Computed values

Y4RhTe2Se (P2/m) was studied in r²SCAN+rVV10, where its imaginary dielectric function ε2 (interband only) at 3 eV equals 9.1 and its imaginary dielectric function ε2 (interband only) at 5 eV equals 11.

Within HSE06 hybrid DFT, triclinic Ag2 Co1 F6 Pd1 (P-1, #2) is found to have a maximum magnitude of the atomic-sphere moment μ(Co) of 2.62 μB.

Within r²SCAN+U, orthorhombic Fe1 O5 Sc1 Sr2 (Cmc2₁, #36) is found to have an EFG Vzz (Fe) of 4.03 ×10²¹ V/m², a ηQ(Fe) of 0.04, an EFG Vzz (Sc) of -4.13 ×10²¹ V/m², a ηQ(Sc) of 0.49, a Sc quadrupolar coupling constant CQ (absolute value) of 22.0 MHz and a highest Sc NQR frequency of 4.60 MHz.

orthorhombic Co1 Cr1 Mg1 S4 (Imma, #74) was studied in r²SCAN+SOC, where its anisotropy constant K equals 0.067 MJ/m³ and its magnetocrystalline anisotropy energy equals 0.052 meV per magnetic atom.